Simulation summary

Calculations on TiTaMn4 (F-43m) with WC yield a magnetic moment of 0.47 μ_B/atom.